Simulation summary

| crystal | symmetry | system | theory | remark | E_surf [J/m2] |
|---|---|---|---|---|---|
| MoNbP3Ta (0 1 0) surface | #38 | 8.1 Å thin film | PET-MAD-S 1.6 (machine-learned potential) | doubtful: the cells may differ in a second way, such as a distortion that only some of them made, so their differences needn't come from the stated change | 2.5 |
| Mg3La4Sc | P4/mmm | (110) surface, 8.2 Å film | DFT (r2SCAN) | - | 0.9 |
| AgMgP (1 1 0) surface | #216 | 10.7 Å thin film | DFT (r2SCAN) | - | 0.8 |
| Li2PtF6 (lithium hexafluoroplatinate(IV)) | #136 | (1 0 0) slab, 7.0 Å thin film | DFT (PBEsol) | - | 1.2 |
| GeO6PbTe (11-20) surface | #149 | 10.2 Å thin film | SevenNet-0 (machine-learned potential) | - | 0.7 |
| AgPdY2 (1 1 0) surface | #123 | 5.0 Å thin film | HISS | doubtful: it includes the strain energy of another functional's geometry | 1.0 |
| Pt2ScSrZn (1 0 0) surface | #119 | 10.4 Å thin film | DFT (r2SCAN) | - | 1.1 |
| Ir2RuW3 (1 0 1) surface | #123 | 10.7 Å thin film | SevenNet-l3i5 (machine-learned potential) | - | 2.5 |
| Fe3NiPt2 (1 0 1) surface | #123 | 10.3 Å thin film | vdW-DF-cx | doubtful: it includes the strain energy of another functional's geometry | 2.9 |
| Ba2MgP2 (1 0 0) surface | #36 | 4.4 Å thin film | BEEF-vdW | doubtful: it includes the strain energy of another functional's geometry | 0.6 |
| CaCu2Si (10-10) surface | #166 | 3.5 Å thin film | DFT (r2SCAN) | - | 1.3 |
| LaNi2PSn (1 0 0) surface | #129 | 4.3 Å thin film | SevenNet-0 (machine-learned potential) | - | 0.8 |
| Ge2Lu2Mg (1 0 0) surface | #127 | 14.1 Å thin film | DFT (r2SCAN) | - | 1.5 |
| Cd4ZnSe2Te3 | R3m | (11-20) surface, 8.8 Å film | DFT (r2SCAN) | - | 0.3 |
| Ti2VO4 | Fdd2 | (100) surface, 9.5 Å film | DFT (PBEsol) | - | 1.4 |
| Ga12Mg (0 0 1) surface | #204 | 7.7 Å thin film | hybrid DFT (HSE06) | doubtful: it includes the strain energy of another functional's geometry | 0.5 |
| Cd2P4Sr3 (0 1 0) surface | #12 | 4.3 Å thin film | DFT (r2SCAN) | - | 0.8 |
| AsCr2 (0 0 1) surface | #129 | 12.4 Å thin film | DFT (r2SCAN) | - | 1.0 |
| half-Heusler GaLiSi (1 1 0) surface | - | 4.1 Å thin film | r²SCAN+D3(BJ)-ATM+SOC | doubtful: it includes the strain energy of another functional's geometry | 1.0 |
| ordered Mg0.25Zn0.75O (1 0 0) surface | #139 | 6.4 Å thin film | HISS | doubtful: it includes the strain energy of another functional's geometry | 0.9 |
| C3Ta2W (0 0 1) surface | #139 | 13.2 Å thin film | DFT (r2SCAN) | - | 1.3 |
| Ga4BNP4 | Cm | (010) surface, 7.2 Å film | r²SCAN+D3(BJ)-ATM | - | 0.9 |
| Cd3STe3Zn (11-20) surface | #160 | 11.0 Å thin film | r²SCAN+D3(BJ)-ATM+SOC | doubtful: it includes the strain energy of another functional's geometry | 0.3 |
| AuLaYZn (1 1 0) surface | #99 | 10.2 Å thin film | PET-MAD-S 1.6 (machine-learned potential) | - | 0.9 |